LaY2Ga4 in Immm, no. 71 by r2SCAN => compression modulus 72 GPa
Sr6ZnTc2O12 in C2/m, no. 12 by r2SCAN shifted to the HSE06 gap => refractive index n (λ → ∞) 2.61, high-frequency dielectric constant 6.82, static electronic birefringence 1.123, birefringence at 589 nm 1.090, photon energy hν at the 1 per micron onset of direct absorption 1.65 eV, calculated absorption onset energy minus bandgap 0.18 eV
MgMoO4 in P2/c by r2SCAN shifted to the HSE06 gap => photon energy hν at the 1 per micron onset of direct absorption 3.95 eV, calculated absorption onset energy minus bandgap 0.23 eV, photon energy hν at the 10 per micron onset of direct absorption 4.06 eV, direct absorption coefficient at 589 nm 0.00 per μm, η_max of an ideal 0.5 μm thick solar cell (direct transitions only) 0.0 %
Cu4OF6 in P1, no. 1 by r2SCAN => effective density of states in the valence band at room temperature 8.8e+20 per cm³, energy separation to the next valence band of the same spin 0.01 eV, energy distance to the opposite-spin VBM 0.12 eV
SrNiSn3 in Cmmm, 119Sn Mössbauer spectrum by r2SCAN => average isomer shift relative to CaSnO3 or SnO2 1.99 mm/s
Y2Ru2Ir3B4 in Fmmm, no. 69, Mössbauer hyperfine parameters of 99Ru by r2SCAN => Ru Mössbauer shift δ (w.r.t. Ru metal) -0.31 mm/s, ruthenium nuclear quadrupole coupling e²Qq 0.37 mm/s, electric field gradient V_zz at Ru 4.76 ×10²¹ V/m², electric field gradient asymmetry η at the ruthenium nucleus 0.61
K6CuSi2O8 in P-1 by r2SCAN+U => ΔH_f -2.26 eV atom⁻¹
La3Pd2Ga9 in Immm, no. 71 by r2SCAN => density 7.56 g/cm3
Mo2Pd6Ag in P-6m2, no. 187 by r2SCAN => width of the photon-energy range with hyperbolic dispersion 0.00 eV, ⟨ε_2^inter⟩ (800–2500 nm) 51
AgAuV2S4 in P-3m1, no. 164 by r2SCAN shifted to the HSE06 gap => refractive index perpendicular to the c axis at 589 nm 3.19, real part of the refractive index for E ∥ c at 589 nm 3.32
Zr3Pt2AuZn3 in P-62m, no. 189 by r2SCAN => reflectivity at 450 nm 54 %, reflectivity at 550 nm 59 %, reflectivity at 633 nm 60 %, reflectivity at 650 nm 59 %
KTi2Cl6 in C2/m by r2SCAN+U+rVV10 => B/G 2.23, longitudinal wave velocity 3.92 km/s, shear sound velocity 2.08 km/s, average sound velocity 2.32 km/s, Debye temperature 231 K, κ_min 0.50 W/(m·K)
Cs2Zn4V4O15 in C2/c, no. 15 by r2SCAN => d_NN(V–O) 1.62 Å, d_NN(Zn–O) 1.90 Å, d_NN(Cs–O) 3.03 Å
Ca2PdSnO6 in P21/c, no. 14 by r2SCAN => compression modulus 168 GPa
Ca4RhPd3 in P4/mmm by r2SCAN => d_NN(Ca–Pd) 3.00 Å, d_NN(Ca–Rh) 3.00 Å
VRuRh2 in P4/mmm, no. 123 by r2SCAN => reflectivity at 450 nm 76 %, reflectivity at 550 nm 75 %, reflectivity at 633 nm 71 %, reflectivity at 650 nm 70 %
Lu3Y13O24 in P1, no. 1 by r2SCAN => stiffness coefficient c11 250 GPa, stiffness coefficient c12 102 GPa, stiffness coefficient c13 101 GPa, stiffness coefficient c22 246 GPa, stiffness coefficient c23 107 GPa, stiffness coefficient c33 245 GPa
CaCuN in P42/mmc, no. 131 by r2SCAN shifted to the HSE06 gap => refractive index perpendicular to the c axis at 589 nm 3.37, real part of the refractive index for E ∥ c at 589 nm 2.86
Au2InSn in Pmmn, no. 59 by r2SCAN => width of the photon-energy range with hyperbolic dispersion 0.00 eV, ⟨ε_2^inter⟩ (800–2500 nm) 51
TlSbTeSe in R3m, no. 160 by r2SCAN+rVV10 => Te 5s PDOS per atom integrated over occupied states 1.8, VBM-referenced center of mass of the occupied Te 5s partial DOS -11.39 eV, Te 5p PDOS per atom integrated over occupied states 4.3, VBM-referenced center of mass of the occupied Te 5p partial DOS -2.80 eV, Se 4p PDOS per atom integrated over occupied states 4.5, VBM-referenced center of mass of the occupied Se 4p partial DOS -3.02 eV
BaSb2O6 in Fddd, no. 70 by r2SCAN => conduction-band effective mass 0.44 m0
SrCoRuP2 in I-4m2, no. 119 by r2SCAN => Im ε_inter at ħω = 0.5 eV 18, Im ε_inter at ħω = 0.75 eV 14, Im ε_inter at ħω = 1 eV 20, Im ε_inter at ħω = 1.25 eV 18, Im ε_inter at ħω = 1.5 eV 22, Im ε_inter at ħω = 2 eV 13
YCuMnTe3 in Cmcm, no. 63 by r2SCAN+rVV10 => stiffness coefficient c44 9.0 GPa, stiffness coefficient c55 16.7 GPa, stiffness coefficient c66 3.0 GPa
C4H7NO6 in P21/c, no. 14 by r2SCAN+rVV10 => cell volume per atom 8.5 A^3/atom